Simulation summary

When AuCu2Zn (P4/mmm) is calculated with PBEsol, the electronic density of states near the Fermi level (within about 0.2 eV) is 0.304 states/eV per atom, the ⟨v_F⟩ is 9.009 10⁵ m/s, the G_VRH is 45.04 GPa, the polycrystalline Young's modulus (Hill) is 123.3 GPa, the elastic modulus C11 is 192.8 GPa and the elastic modulus C12 is 133.1 GPa.
We ran WC on Pt2CdGa (P4/mmm) and found that its electronic density of states near the Fermi level (within about 0.2 eV) is 0.330 states/eV per atom and its ⟨v_F⟩ is 7.435 10⁵ m/s.
We ran r2SCAN+rVV10 on Hf2Ge (I4/mcm) and found that its electronic density of states near the Fermi level (within about 0.2 eV) is 0.321 states/eV per atom.
We ran r2SCAN on ScZrCuZn (P4mm) and found that its electronic density of states near the Fermi level (within about 0.2 eV) is 0.660 states/eV per atom, its ⟨v_F⟩ is 3.259 10⁵ m/s, its electron spin polarization in an energy window around E_F is -2.71 %, its maximum local spin moment is 0.610 μB, its directionally averaged bare plasma frequency is 3.687 eV and its ω_p (basal plane) is 4.017 eV.
We ran HSE06 on Ca4AuCu (I422) (+2% biaxial strain in the (001) plane) and found that its electronic density of states near the Fermi level (within about 0.2 eV) is 0.595 states/eV per atom, its strain energy is 3.897 meV/atom and its ⟨σ_∥⟩ (tension positive) is 0.890 GPa.
We ran LDA+U+SOC on La2Ni2Ga (Immm) and found that its electronic density of states near the Fermi level (within about 0.2 eV) is 0.758 states/eV per atom.
We ran PBEsol+SOC on Ti3Cd2 (R-3m) (on the lattice of Ti3Al2) and found that its electronic density of states near the Fermi level (within about 0.2 eV) is 1.098 states/eV per atom, its maximum local spin moment is 0.674 μB and its max. abs. orbital moment on a single atom is 0.011 μB.
When TiCu2Al (Fm-3m) (+1% biaxial strain in the (110) plane) is calculated with r2SCAN, the electronic density of states near the Fermi level (within about 0.2 eV) is 0.404 states/eV per atom, the ⟨v_F⟩ is 5.258 10⁵ m/s, the strain energy is 2.381 meV/atom and the ⟨σ_∥⟩ (tension positive) is 2.822 GPa.